Calculations on ZrSnPtS₆ (space group P3m1) (-0.5% biaxial strain in the (0001) plane) with r2SCAN+D3(BJ) yield a volume of 21.2 Å³/atom.
Calculations on Bi₂AlS₄I (space group C2/m) (+1% biaxial strain in the (001) plane) with DFT (r2SCAN) yield a lattice constant a of 12.28 Å, a lattice constant b of 3.870 Å, a lattice constant c of 10.17 Å, a density of 5.429 g/cm³, a mean distance to the nearest neighbour of 2.613 Å and a shortest distance from S to its first shell of neighbours of 2.350 Å.